compound; symmetry; case; method; remark; result
Ti3Hf5N8; C2/m; under +1.8% shear between [010] and [001]; PBEsol; -; "DOS near EF (about ±0.4 eV) 0.361 states/eV per atom; elastic strain energy 1.843 meV per atom; σ_shear 3.136 GPa"
MgCdTe2; P4/mmm; -; PBEsol; doubtful; DOS near EF (about ±0.4 eV) 0.222 states/eV per atom
CuSeS; Pca2_1; -; PBE; -; DOS near EF (about ±0.4 eV) 0.566 states/eV per atom
WTaN2; P-6; -; PBEsol; -; DOS near EF (about ±0.4 eV) 0.471 states/eV per atom
NbTi2N3; C2/m; C2/m ordering, 50% unlike pairs; rev-vdW-DF2; -; DOS near EF (about ±0.4 eV) 0.419 states/eV per atom
AlB3Sb4; C2/m; -; r²SCAN+D3(BJ); -; DOS near EF (about ±0.4 eV) 0.216 states/eV per atom
Ti2TaCu6Pt3; Pmm2; -; r2SCAN; -; DOS near EF (about ±0.4 eV) 1.000 states/eV per atom
Re2SSe3; P3m1; -; PBE+D3(BJ); -; DOS near EF (about ±0.4 eV) 0.703 states/eV per atom